We ran r²SCAN on the Ni2PtGa (111) surface [P4/mmm] and found that its work function φ is 4.87 eV. When the Hf2TcIr (211) surface [Fm-3m] is calculated with r²SCAN, the work function φ is 3.60 eV. When the Sc2MgGe2 (221) surface [P4/mbm] is calculated with r²SCAN, the work function φ is 3.95 eV. When the L10 CoPt (100) surface is calculated with r²SCAN, the work function φ is 4.67 eV. We ran r²SCAN on the W5Si3N (10-12) surface [P63/mcm] and found that its work function φ is 4.45 eV. We ran r²SCAN on the Zr3SiC (130) surface [Cmcm] and found that its work function φ is 3.90 eV. When the Zr5Al3C (10-10) surface [P63/mcm] is calculated with r²SCAN, the work function φ is 4.59 eV. When the Sc7NCl12 (10-10) surface [R-3] is calculated with r²SCAN, the work function φ is 4.06 eV. We ran r²SCAN on the (105) surface of Th5AsS4 [Immm] and found that its work function φ is 2.34 eV. We ran r²SCAN on the (221) surface of V3Te [Pm-3n] and found that its work function φ is 3.80 eV. When the Ti10Ge3As3 (10-10) surface [P-62m] is calculated with r²SCAN, the work function φ is 4.42 eV. We ran r²SCAN on the Sc3CuGa2 (10-10) surface [P-3m1] and found that its work function φ is 3.54 eV.